CuPd2Sc3 (P4/mmm, #123)
functional: MACE-MPA-0 (machine-learned potential)
bulk modulus: 92 GPa